r2SCAN+rVV10 run on (001)-oriented I-Cu2WS4 surface, 2 S termination above Cu2W finished: cleavage energy = 20.8 meV/Å², tensile surface stress averaged over directions = 0.1 N/m